Computed values

Crystal; Space group; Functional; Remark; Ferromagnetic stabilization energy relative to the lowest competing magnetic order [meV per magnetic atom]
Mn₂Pd; Immm; r2SCAN; -; -284
Mn₄GeSi; P4mm; r2SCAN; -; -26
LiCa₃CoO₆; R3̄c; r2SCAN; -; 4
NiMnF₈; Imm2; r²SCAN+rVV10; -; -1
Mn₆In₂C₃; P4₂/m; r2SCAN; -; 34
SrMn₃InAl₇Te₁₆; P1; HSE06; -; -4
Na2Co5O10; P-1; r²SCAN+U+rVV10; -; -17.7
Mn3Ge2O10; C2/m; r2SCAN; the magnetic order is undecided; -17.1
Ag₃CrF₆; R3̄; r2SCAN; the magnetic order is undecided; 0.0
GdFe₁₅InSi₁₅O₄₈; P1; r²SCAN+U; the magnetic order is undecided; -12
Co₉Ga₈Sn₂; P4/mmm; r2SCAN; the magnetic order is undecided; -37
Ba(O₂)₂; R3̄m; r²SCAN+rVV10; -; 6